Simulation summary

crystal & symmetry & theory & ΔHf [eV per atom] \\
\hline
CuCr5Se8 (copper chromium selenide) & F-43m & r2SCAN meta-GGA & -0.8 \\
intermetallic Mn2Pt4Zn3 & C2/m & r2SCAN meta-GGA & -0.6 \\